r²SCAN gives YWN3 (R3c) a formation energy of -1.18 eV per atom. r²SCAN gives Y4InN5 (I4/mmm) a formation energy of -1.54 eV per atom. In experiments on V5Si3 (I4/mcm), the formation enthalpy is -395 kJ/mol. r²SCAN predicts that V5Si3 (Pnma) has a formation energy of -0.45 eV per atom. r²SCAN+rVV10 gives ZnBeTe2 (Pna21) a formation energy of -0.49 eV per atom. r²SCAN+U predicts that Ba2BiCoO5 (P1) has a formation energy of -2.06 eV per atom. r²SCAN gives MoMn3C (P4/mmm) a formation energy of -0.05 eV per atom. r²SCAN gives LiAgGeO2 (Cm) a formation energy of -1.50 eV per atom. r²SCAN gives Ho4Ga2AlSi2 (Amm2) a formation energy of -0.78 eV per atom.